| Compound | Space group | Case | Theory | Remark | Result |
|---|---|---|---|---|---|
| Co₂Mn₁₃ | #12 | P = 5 GPa | DFT-r2SCAN | doubtful | density of states within about 0.4 eV of the Fermi level 0.739 states/eV per atom; spin polarisation near the Fermi level 0.68 %; largest spin moment on one atom 3.456 μB |
| Au₃W | #59 | - | HSE03 | - | density of states within about 0.4 eV of the Fermi level 0.827 states/eV per atom |
| MoS₄Se₄Ti₃ | #156 | same cell size and shape as MoSn₃S₄Se₄ | rev-vdW-DF2 | - | density of states within about 0.4 eV of the Fermi level 0.598 states/eV per atom |
| Ge3Bi2Te6 | R3m | at 6 GPa | r2SCAN+rVV10 | - | density of states within about 0.4 eV of the Fermi level 0.247 states/eV per atom |
| Ge₄HfNi₄Zr₂ | #71 | - | optB88-vdW | - | density of states within about 0.4 eV of the Fermi level 0.443 states/eV per atom |
| Pt10SnPb | Pmmm | - | BEEF-vdW | - | density of states within about 0.4 eV of the Fermi level 0.896 states/eV per atom |
| Mo₃Nb₂Se₁₀ | #8 | (001) plane strained biaxially by -3.6% | r2SCAN+D3(BJ) | - | density of states within about 0.4 eV of the Fermi level 0.278 states/eV per atom; energy relative to the unstrained cell 23.23 meV/atom; mean in-plane stress, positive in tension -5.433 GPa |
| ordered MoSe₀.₅Te₀.₂₅S₁.₂₅ | #8 | same cell size and shape as Zr₄Se₂TeS₅ | rVV10 | - | density of states within about 0.4 eV of the Fermi level 0.754 states/eV per atom |
| Co₅Ni₅Pd₂ | #12 | (010) plane strained biaxially by -3% | DFT-PBEsol | - | density of states within about 0.4 eV of the Fermi level 1.154 states/eV per atom; spin polarisation near the Fermi level -64.29 %; largest spin moment on one atom 1.723 μB; energy relative to the unstrained cell 20.82 meV/atom; mean in-plane stress, positive in tension -10.50 GPa |
| GaHgIr₂ | #225 | - | DFT-PBEsol | doubtful | density of states within about 0.4 eV of the Fermi level 0.433 states/eV per atom |
| ordered NiS₀.₅Se₀.₅ | #65 | - | WC | - | density of states within about 0.4 eV of the Fermi level 0.748 states/eV per atom; energy relative to the P-4m2 order 44.02 meV/atom |
| Ni₃PtTa₈ | #72 | - | DFT-HSE06 | - | density of states within about 0.4 eV of the Fermi level 0.636 states/eV per atom |
| HfZn₃Zr₂ | #139 | ordering with I4/mmm symmetry, 56% of pairs unlike | DFT-PBEsol | - | density of states within about 0.4 eV of the Fermi level 0.475 states/eV per atom; energy relative to the P4/mmm order -0.091 meV/atom |
| Cu₃In₈Ir | #221 | - | BEEF-vdW | doubtful | density of states within about 0.4 eV of the Fermi level 0.397 states/eV per atom |
| AuF₅In | #85 | - | DFT (LDA) | doubtful: differences from other cells or methods may come from unequal k-meshes, smearings or other settings | density of states within about 0.4 eV of the Fermi level 0.304 states/eV per atom |
| C₂SiTi₃ | #194 | P = 6 GPa | DFT (LDA) | - | density of states within about 0.4 eV of the Fermi level 0.306 states/eV per atom |